Simulation summary

reaction Mo((CH3)3CN)2(N(CH3)2)2* → Mo((CH3)3CN)2(N(CH3)2)* + N(CH3)2* on Mo/Si-terminated tetragonal MoSi2(110); RPBE//rev-vdW-DF2 (remark: this method puts whole depositions too far uphill); ΔE of reaction with adsorbates at infinite separation -1.50 eV